Crystal; Symmetry; Theory; Remark; E_form [eV per atom]
Sr2ZnBiAs; Cmc21, No. 36; PET-OMat-S+D3(BJ) (machine-learned potential); -; -0.81
Ga2AsN; Cm; PBEsol; -; -0.27
SrGa4; I4/mmm, No. 139; HSE06; -; -0.44
ScYTl2Te3S; Pm, No. 6; PBEsol; -; -1.08
Ta5Mo3; Cmmm, No. 65; HSE06; -; -0.11
HfZrSnS6; P312, No. 149; rVV10; -; -1.24
Sc6Co3IrSn2; I4mm; r²SCAN; doubtful: it relaxed to a cell whose proportions differ from the given one's by over 8%; -0.58
CoAgInSe3; Cm, No. 8; MACE-MPA-0 (machine-learned potential); not the ground state; -0.26
SiGeSe4O12; P-1, No. 2; r²SCAN; -; -1.29
V2CGa; P63/mmc, No. 194; HSE06; doubtful: it includes the strain energy of another functional's geometry; -0.64
Al3B2As5; Imm2, No. 44; PBEsol; -; -0.13
V3S2Se3Te; Cm, No. 8; rVV10; -; -0.69